DFT results

Si4B3O11N [P-6] by r2SCAN, static, by perturbation theory => maximum co-polarised NLO coefficient d in the static limit 1.52 pm/V, powder-averaged static SHG coefficient 1.05 pm/V
orthorhombic AgSbSe2Sn2Te2 [Cmmm] by r2SCAN+rVV10 => G 25 GPa, modulus of elasticity 65 GPa
hexagonal aluminium orthoborate (AlBO3) [P6_322] by DD-r2SCANH => calculated energy band gap 7.5 eV
hexagonal hafnium(III) nitride (HfN) [P6_3/mmc], (10-11) surface by r²SCAN => E_surf 2.3 J/m^2
cubic AuInZr6 [F4_132] by r²SCAN => formation energy -0.3 eV per atom
BaCd2Sb2 [Pnma] by Slack's formula on r2SCAN's elastic constants => κL (Slack, 300 K) 0.9 W/(m·K)
monoclinic As3GeSi2 [C2/m] by HSE06 => p-type Fermi surface complexity factor calculated with the HSE06 hybrid functional 5.3, hole mass mh along the lowest-mass direction with the HSE06 hybrid functional 0.25 m₀, largest eigenvalue of the HSE06 hole effective mass tensor 8.31 m₀, minimum same-k energy spacing between the topmost valence band and the next near the valence band maximum in HSE06 0.39 eV, assured HSE06 complexity factor for holes 4.7, assured hole density-of-states effective mass (HSE06) 1.46 m₀
orthorhombic Hf2LuMgN4 [Imma] by r²SCAN => transparency bandwidth above the lowest plasmon energy 1.14 eV, spectral bandwidth of optical hyperbolicity 0.00 eV, chroma √(a*² + b*²) 30, L* 30, color coordinate a* 12, color coordinate b* -27
alpha-phosphorus(V) nitride [C2/c], wavelength: 248, thickness: 2000, diameter: 50, bias: 3, gap: HSE06, bands: semilocal, shift: -0.42 by a photodiode's simulation (drift-diffusion from r2SCAN and HSE06, with an input set by hand) (remark: with an input set by hand) => PD bandwidth 2.40 GHz, QE at 248 nm 99 %, product of 3 dB bandwidth and QE 2.39 GHz, J_sat 211.8 A/cm²
cubic AlMn3 [Pm-3m] by r²SCAN => G 59 GPa, modulus of elasticity 140 GPa
monoclinic Cs2GaTe4Tl [C2/c] by r²SCAN => mean atomic volume 43 Å³/atom
orthorhombic germanium(II) fluoride (GeF2) [P2_12_12_1], (010) surface by r2SCAN+D4 => E_surf 0.2 J/m^2
trigonal Ge2O6Pb [P321], carriers: electrons, level: amset-hse06, length: 40, thickness: 5, oxide: 1.5, gates: 1, supply: 1, off: -10 by HSE06 => SS (nFET) 67 mV per decade, drain-induced barrier lowering (DIBL) of the n-channel transistor 37 mV/V, longitudinal electron mobility μn in the channel 413 cm²/Vs, POP scattering rate for electrons in the channel 22.3 per ps
tetragonal Cu3GeS4 [I-42m], (111) surface by r2SCAN+rVV10 => E_surf 0.8 J/m^2
monoclinic InN17P10 [Cm] by HSE06 => calculated energy band gap 3.8 eV
tetragonal N4P2Zn [I-4] by HSE06 => calculated minimum direct energy gap 5.81 eV
β-silver orthomolybdate, temperature: 900, bands: hse06, carriers: electrons, doping: 19 by strained cells' levels (r2SCAN, without spin-orbit coupling) => deformation potential Ξ of the conduction band 4.6 eV
Al4(P2S6)3 [C2] by HSE06+D3 => net magnetization 0.0 Bohr magnetons per atom
trigonal Al2C5Ta4 [P-3m1], start: r²SCAN by G0W0@r2SCAN => excited-electron lifetime at 2 eV from one-shot GW 10.4 fs, single-shot GW inelastic MFP of excited electrons at 2 eV 5.5 nm, inelastic lifetime τ of 2 eV holes in the G0W0 approximation 11.5 fs, inelastic mean free path (IMFP) of 2 eV holes from G₀W₀ 5.3 nm, single-shot GW inelastic MFP of excited electrons at 5 eV 1.1 nm
tetragonal B2Co5Hf2Mn [P4/mbm] by phonons alone in PBEsol, with the spins held in order, at 300 K => mean free path of conduction electrons at 300 K limited by lattice vibrations alone 13.2 nm, electron-phonon resistivity ρe-ph at T = 300 K 21.13 micro-ohm cm
cubic AgBa4K3Nb4O24Zr4 [P-43m] by r²SCAN => density 5.69 g/cc, energy relative to competing phases 9 meV atom⁻¹, E_coh per atom 6.36 eV per atom
V3MoN4 [P-4m2] by r²SCAN => mean atomic volume 9 Å³/atom
γ-magnesium orthogermanate, temperature: 300 by r²SCAN => lattice thermal conductivity along [001] at 300 K obtained by solving the BTE with r2SCAN force constants 34.37 W/(m·K)
MgNb6O16 [P1] by PBEsol => density 5.17 g/cc, energy relative to competing phases 41 meV atom⁻¹
monoclinic NbO6TiV [P2_1] by r2SCAN, with HSE06's ε∞ => highest zone-centre phonon wavenumber with the longitudinal-optical (LO) correction 847 cm^-1, largest principal refractive index 2.46
CuTiO3 [Cc] by r2SCAN+U => G 62 GPa, modulus of elasticity 164 GPa
tetragonal NNb13Zr [P4/mmm] by anisotropic Eliashberg theory in PBEsol => critical temperature within the anisotropic Migdal–Eliashberg formalism 13.8 K
LiSc2Zn4Al [P4/mmm], (312) surface by PBEsol => E_surf 1.4 J/m^2
hexagonal AlB4Mg [P6/mmm], (0001) surface by r²SCAN => work function Φ 4.0 eV
triclinic AgBi2I7 [P-1] by r2SCAN+rVV10 => G 8.3 GPa, modulus of elasticity 20.9 GPa
tetragonal Mn2O6Ti [P4_2/mnm] by r2SCAN+U (remark: without LO-TO splitting) => highest-frequency Γ mode without LO–TO splitting 800 cm^-1
CuAu-ordered copper aluminium disulphide, carriers: electrons by full matrix elements in PBEsol, on HSE06's bands => μe from full e–ph matrix elements 570 cm²/Vs